Calculated properties

Q: What does rev-vdW-DF2 give for a bilayer of α-In2Se3-type In2S3 (fourfold side down) midway between AbBcA BcCaB and AbBcA CaAbC stacking (sites lettered from the bottom, anions in capitals) (remark: not checked against measurements; rough, as the gap is nearly or fully closed; a layer's own planes slip at some shifts, so it may keep its form only by symmetry; sensitive to the choice of valence shells)?
A: The energy relative to AbBcA BcCaB stacking is 23.48 meV per unit cell and the distance from the top atomic plane of the lower layer to the bottom atomic plane of the upper layer is 3.055 Å.

Task: estimate the r2SCAN+rVV10 result for a bilayer of α-In2Se3-type Ga2S3 (fourfold side down) in AbBcA CaAbC stacking (bottom-up stacking notation, uppercase anions) (remark: not checked against measurements).
Answer: energy relative to AbBcA BcCaB stacking 0.66 meV per unit cell, electrostatic potential offset between vacuum plateaus (top minus bottom) -3158.7 mV and Δne transferred from the lower to the upper layer -1.12 ×10¹² cm⁻²

Q: What does HSE06-D3(BJ) on r2SCAN+rVV10 geometries give for a bilayer of α-In2Se3-type Ga2Se3 (fourfold side down) in AbBcA AbBcA stacking (sites lettered from the bottom, anions in capitals) (remark: not checked against measurements; sensitive to the layer spacing, which this method didn't relax)?
A: The energy relative to AbBcA BcCaB stacking is 126.31 meV per unit cell.

Q: What does DFT-LDA give for a bilayer of α-In2Se3 (fourfold side down) in AbBcA AbBcA stacking (bottom-up stacking notation, uppercase anions) (remark: not checked against measurements; rough, as the gap is nearly or fully closed; a layer's own planes slip at some shifts, so it may keep its form only by symmetry)?
A: The energy relative to AbBcA BcCaB stacking is 101.08 meV per unit cell, the distance from the top atomic plane of the lower layer to the bottom atomic plane of the upper layer is 3.729 Å and the electrostatic potential offset between vacuum plateaus (top minus bottom) is -1979.2 mV.